MgCa₃B₈O₁₆ (#4) by r2SCAN → electronic dielectric constant 2.75, minimum optical phonon frequency at q = 0 66 1/cm, ω_max(Γ) with LO–TO splitting 1483 1/cm
TaInO₃ (#148) by r2SCAN → modulus of rigidity (G) 20 GPa, Young modulus 50 GPa